1. ordered Ba0.5Ca0.5ZnSn (space group P-3m1): HSE06 hybrid DFT volume per atom 28.2 Å³/atom